- bare Ru(0001) against SiOCH (modelled by methylated amorphous SiO2 with 2.8 Si-CH3 and 1.4 OH per nm²), initial uptake of tricarbonyl(2,3-dimethylbutadiene)ruthenium with no inhibitor, 10 Pa precursor partial pressure: transition-state theory on optB88-vdW//r2SCAN+rVV10 (no better than guessing on published processes) (remark: r2SCAN+rVV10 missed its lab check on sticking probabilities; first steps on ideal surfaces, not a film's selectivity; one patch of a glass that a learned potential made; the limits are for a further step that takes 1 s or no time; the slab may have a lower form; this approach missed its lab check on selectivity; uptake on Ru(0001) may be too high; uptake on SiOCH may be too low) lower bound on log10(r_uptake on Ru(0001) / r_uptake on SiOCH) at 250 °C 9.7, lower bound on log10(r_uptake on Ru(0001) / r_uptake on SiOCH) at 350 °C 9.2, maximum log10 ratio of uptake rates, Ru(0001) over SiOCH, at 250 °C (upper bound) 11.5, maximum log10 ratio of uptake rates, Ru(0001) over SiOCH, at 350 °C (upper bound) 11.7